First-principles data

When the (10-10) face of Hf<sub>5</sub>NiSb<sub>3</sub> (space group #193) is calculated with learned potential, on a structure that it relaxed and DFT didn't, the adsorption energy of CO by a learned potential, on a structure that it relaxed and DFT didn't is -1.87 eV.
We ran learned potential, on a structure that it relaxed and DFT didn't on the (112) face of D022 vanadium trialuminide (space group #139) and found that its adsorption energy of CO by a learned potential, on a structure that it relaxed and DFT didn't is -1.66 eV.
We ran learned potential, on a structure that it relaxed and DFT didn't on the (010) face of CrB-type niobium monoboride and found that its adsorption energy of CO by a learned potential, on a structure that it relaxed and DFT didn't is -3.22 eV.
When the (20-21) face of CaRh<sub>6</sub>GeSb<sub>3</sub> (space group #187) is calculated with learned potential, on a structure that it relaxed and DFT didn't, the adsorption energy of CO by a learned potential, on a structure that it relaxed and DFT didn't is -2.18 eV.
When the (010) face of Ti<sub>2</sub>ZnN (space group #63) is calculated with learned potential, on a structure that it relaxed and DFT didn't, the adsorption energy of CO by a learned potential, on a structure that it relaxed and DFT didn't is -1.10 eV.
When the (10-11) face of Pd<sub>3</sub>CuGa<sub>4</sub> (space group #146) is calculated with learned potential, on a structure that it relaxed and DFT didn't, the adsorption energy of CO by a learned potential, on a structure that it relaxed and DFT didn't is -0.86 eV.
We ran learned potential, on a structure that it relaxed and DFT didn't on the (0001) face of ZnTi<sub>3</sub>N<sub>2</sub> (space group #194) and found that its adsorption energy of CO by a learned potential, on a structure that it relaxed and DFT didn't is -2.65 eV.